Simulation summary

PtLa4SeS2 (space group P2/m, No. 10), nitrogen-on-sulfur substitution (site 1 of 2), sublattice concentration 1/8 by SCAN+rVV10 => density of states within about 0.4 eV of the Fermi energy 0.639 states/eV per atom
Al3Zn4AuLa2 (space group P-4m2, No. 115), silicon-on-aluminum substitution (5-fold site), sublattice concentration 1/12 by r²SCAN+SOC => density of states within about 0.4 eV of the Fermi energy 0.421 states/eV per atom
InAlS2 (space group Ima2) by r²SCAN => mh* (harmonic average over directions) 0.605 mₑ
GaB4P5 (space group R3m, No. 160), neutral native gallium interstitial, periodic cell with 40 atoms by GGA-PBEsol (remark: doubtful: the average over energy may be far from the value at the Fermi level itself, and can even change the other way) => density of states within about 0.4 eV of the Fermi energy 0.090 states/eV per atom
SrIrCoO6 (space group P312), neutral H interstitial, 27-atom cell by optPBE-vdW => density of states within about 0.4 eV of the Fermi energy 0.661 states/eV per atom, degree of spin polarisation around EF -0.59 %, net spin magnetic moment per cell 1.095 Bohr magnetons, max. atomic spin moment ms 0.392 Bohr magnetons
Sc3BiTe2 (space group I4/mmm), (110) surface, 8.8 Å film by HSE => E_vac − EF 3.22 eV
CuCaO2 (space group Cmmm, No. 65), neutral copper vacancy defect (4-fold site), relative to the pure elements, supercell of 32 atoms by BEEF-vdW (remark: doubtful: it includes the strain energy of another functional's geometry) => ΔEf 0.56 eV
güggenite (Cu2MgO3), iron-on-magnesium substitution, sublattice concentration 1/8 by LDA (remark: doubtful: the cells may be in different spin or electronic states, so their differences needn't come from the stated change) => density of states within about 0.4 eV of the Fermi energy 0.413 states/eV per atom